Compound	Symmetry	Case	Theory	Result
InCu4Gd	F-43m, No. 216	-	HSE06	calculated gap between filled and empty levels 0.000 eV
Al5NP4	I-4	neutral Al vacancy (next to 1 N), 30-atom cell	BLYP+D3	calculated gap between filled and empty levels 0.273 eV
CuTiO3 (copper(II) titanate)	P-1, No. 2	N at the O position (site 3 of 3), 1 in 18	HSE06	calculated gap between filled and empty levels 1.725 eV; net spin moment of the cell 1 μB; largest spin moment on one atom 0.755 μB
GaAl3N2P2	Cm	C substituting for N (next to 3 Al and 1 Ga), 1 in 8	rSCAN	calculated gap between filled and empty levels 0.000 eV
AlHgCsF6	P312, No. 149	neutral interstitial F, 27-atom cell	DD-RSH-CAM	calculated gap between filled and empty levels 5.817 eV; net spin moment of the cell 1 μB; largest spin moment on one atom 0.740 μB
CoGeTe	Pbca, No. 61	neutral interstitial Ge, 24-atom cell	HSE06	calculated gap between filled and empty levels 0.000 eV
GaIn2As3	R3, No. 146	Hf at the In position (site 2 of 2), 1 in 8	PBEsol	calculated gap between filled and empty levels 0.000 eV
chalcopyrite cadmium germanium diarsenide	I-42d, No. 122	Si at the As position, 1 in 16	r2SCAN	calculated gap between filled and empty levels 0.000 eV
Ga5PAs3Sb	R3m	-	r2SCAN	calculated gap between filled and empty levels 0.068 eV
rock-salt cadmium(II) selenide	-	-	PBEsol	calculated gap between filled and empty levels 0.000 eV
RhRb3F6	P-1, No. 2	Ti at the Rh position, 1 in 4	N12	calculated gap between filled and empty levels 0.104 eV
Cu3N	Pm-3m	As substituting for Cu, 4.17% As	rSCAN	calculated gap between filled and empty levels 0.000 eV
tetragonal copper cadmium germanium selenide	-	-	Hartree-Fock	calculated gap between filled and empty levels 7.402 eV
zinc-blende gallium monoarsenide	F-43m, No. 216	Ta at the Ga position, 1 in 16	HISS	calculated gap between filled and empty levels 1.318 eV; net spin moment of the cell 2 μB; largest spin moment on one atom 0.994 μB
Sn3PbBa4O12	Im-3m, No. 229	-	HSE06	calculated gap between filled and empty levels 1.583 eV
Sn12Sr3P2Se13	P1, No. 1	far pair	PBEsol	calculated gap between filled and empty levels 0.000 eV; calculated widest gap near the Fermi level 0.253 eV